Simulation summary

* MoOF₃ (space group Cm): r2SCAN+U+rVV10 electron effective mass me* at 2° to [101̄] 2.5 m_e, effective electron mass in the b direction 25 m_e
* PbCd₂O₄ (space group Pbam): r²SCAN effective electron mass in the b direction 0.12 m_e, me*[001] 0.15 m_e, me*[100] 0.17 m_e [experiment: PbCd2O4 (amorphous): electron mass 0.3 m_e]